Calculated properties

The nearest metal to an H on metal at an O vacancy holding one H (charge -1; with two electrons trapped on metals) in amorphous InZnO_x (In/Zn = 1/5) was studied in HSE06 ΔSCF on r2SCAN geometries (remark: not checked against measurements; a learned potential made the glass; most sites may ionize in a larger cell; most sites are probably less stable than at charge +1), where its 1σ spread of the Zn 2p core-level binding-energy shift over 4 sites where that atom is Zn equals 0.34 eV.
A metal with a share of the trapped electrons at interstitial H (charge -1; with two electrons trapped on metals) in amorphous InGaZnO4 of low density (5.53 g/cm³) was studied in r2SCAN ΔSCF (remark: not checked against measurements; a learned potential made the glass; most sites may ionize in a larger cell; some sites include a lasting rearrangement of the glass; most sites are probably less stable than at charge +1), where its 1σ spread of the Zn 2p core-level binding-energy shift over 8 sites where that atom is Zn equals 0.19 eV.